First-principles data

With r²SCAN, we obtain for Ir (fcc) sigma-7 (321)[1̄11] symmetric tilt grain boundary with Cu solute (substitutional at an Ir site 1.4 Å from the GB plane, one solute per 0.83 nm²) (remark: this method missed its lab check) a dopant or impurity segregation energy, bulk Ir substitutional site as zero (negative if trapped) of -0.13 eV.